{"formula": "3C-SiC", "case": "B replacing C, 3C polytype, charge +1, spin 1, about C3v symmetry, nucleus: C with 4 Si at 1.86 to 1.89 Å, 3.17 Å from the atom with the most spin, mean of 3 alike", "xc": "r2SCAN on HSE06 geometries", "remark": "the ground state is unsure; in a test radical the isotropic part was over 25% off the all-electron value", "isotropic ¹³C hyperfine coupling constant [MHz]": 2.10, "dipolar ¹³C hyperfine coupling constant T (A∥ = a_iso + 2T) [MHz]": 1.79}
{"formula": "InMo₆Se₈ Chevrel phase", "xc": "r2SCAN", "hexagonal lattice constant a [angstrom]": 9.663, "c-axis length of the hexagonal unit cell [angstrom]": 12.066}
{"formula": "OsOF⁻ + O dissociation channel of electron attachment to an isolated OsO₂F molecule", "xc": "CCSD(T)//ωB97X-D3(BJ)", "remark": "not checked against measurements; some of this molecule's thresholds have a large triples correction", "E_th (thermochemical, 0 K) [eV]": 3.19}
{"formula": "the gas-phase ligand exchange BCl3 + SiH4 → BHCl2 + SiH3Cl", "xc": "ωB97X-D3(BJ)", "length of the new boron–hydrogen bond in the first reaction product [angstrom]": 1.19, "first-product Mayer bond order for the newly created B–H bond": 0.98, "q_Hirshfeld(B) in product 1 [e]": 0.16, "r_Si–Cl (new bond in product 2) [angstrom]": 2.05, "Si-Cl Mayer BO (bond formed, product 2)": 1.13, "charge on the silicon centre in the second product by Hirshfeld partitioning [e]": 0.34}
{"formula": "Rh(CH₂CHCH₂)(CO)₂/purge/SiH₃Cl/purge sequence for thermal RhSi ALD on MnP-structured RhSi(011) with Si termination (cell axes b < a < c)", "case": "doses: 10 Pa for 2 s then 100 Pa for 10 s, with 5 s purges", "xc": "a mean-field microkinetic model on RPBE//rev-vdW-DF2 (worse than guessing on published processes)", "remark": "this model missed its lab check; growth from the precursor alone may be false; the model has no sink for the precursor's carbon, so any that stays limits growth; some by-products' volatility is assumed; no growth of RhSi, with solid C favoured; that may be false, as this functional puts deposition too far uphill; not yet steady", "net per-cycle Rh growth at 100 °C [atoms/nm²]": 0.0063, "net per-cycle Si growth at 100 °C [atoms/nm²]": 0.00}
{"formula": "polar orthorhombic ZrO₂ (space group Pca2_1) with 3.12% of the cations replaced by Nb and 1.56% of the anions replaced by N", "case": "stress-free, one SQS (Zr₃₁NbO₆₃N), homogeneous switching, polar layers become spacers and spacers become polar", "xc": "LDA", "remark": "not checked against measurements", "reaction energy of polarization switching, E_final − E_initial, without dopant rearrangement [meV per formula unit]": 3.2, "ferroelectric polarization P_s along c, half of the total reversal 2P_s [μC cm⁻²]": 57.1}
{"formula": "amorphous SiO2 with 4.1 OH per nm²", "case": "reaction OH* + iPrOH → OiPr* + H2O (iPrOH = isopropanol), 1.45 nm² cell, gas at 10 Pa", "xc": "transition-state theory on ωB97M-V//r2SCAN+rVV10", "remark": "r2SCAN+rVV10 missed its lab check on sticking probabilities; one patch of a glass that a learned potential made; the slab has a lower form", "Arrhenius activation energy of the reaction from the adsorbed state at 250 °C [eV]": 1.44, "common logarithm of the forward reaction rate coefficient (per second, from the adsorbed state) at 250 °C": -2.3, "log10 k_r (reverse reaction, k_r in s⁻¹) at 250 °C": 3.9, "log10 of the reactive sticking coefficient at 250 °C": -10.3}
{"formula": "NiSi2", "sg": "Fm-3m", "case": "free-standing 0.38 nm thick (110) film, 2 atomic layers, 300 K, current along [1-10]", "xc": "r2SCAN", "remark": "not checked against measurements", "width-normalised ballistic conductance for a chemical potential shift of -0.2 eV [G₀/nm]": 1.48, "width-normalised ballistic conductance for a chemical potential shift of -0.1 eV [G₀/nm]": 1.56, "width-normalised ballistic conductance for a chemical potential shift of +0.1 eV [G₀/nm]": 2.87, "width-normalised ballistic conductance for a chemical potential shift of +0.2 eV [G₀/nm]": 3.53}